## monoclinic Sr12Si3GeO4 (space group Pm, No. 6), uniaxially strained by -3% along [001]
PET-OMat-S (machine-learned potential) results
strain-induced change in total energy: 5.292 meV atom⁻¹
applied uniaxial stress (σ > 0 for tension): -2.235 GPa

## wurtzite zinc monoxide, (10-10)-plane biaxial strain: +2.4%
PET-OMat-S+D3(BJ) (machine-learned potential) results
strain-induced change in total energy: 7.925 meV atom⁻¹
mean biaxial stress (tension positive): 4.329 GPa

## orthorhombic Cd2ZnSSe2 (space group Cmc21, No. 36), uniaxially strained by -2.4% along [100]
Stillinger-Weber (force field) results
strain-induced change in total energy: 4.247 meV atom⁻¹
applied uniaxial stress (σ > 0 for tension): -2.407 GPa

## SrGaSiH (space group P3m1), +1.2% biaxial strain in the (10-10) plane
MS2 results
strain-induced change in total energy: 1.669 meV atom⁻¹
mean biaxial stress (tension positive): 1.329 GPa